Simulation summary

PBEsol gives hexagonal La2O2S ((0001) plane strained biaxially by +2.4%, remaining dimensions unchanged) a directional harmonic mean hole mass ⟨1/mh*⟩⁻¹ of 1.724 m_e, a total energy per atom referenced to zero strain of 16.23 meV atom⁻¹ and a mean in-plane stress σ∥ (positive = tensile) of 5.327 GPa.
optB86b-vdW gives ordered ZnS0.5Te0.5 [P-4m2, no. 115] (+1.2% (001) biaxial strain) a directional harmonic mean hole mass ⟨1/mh*⟩⁻¹ of 0.236 m_e.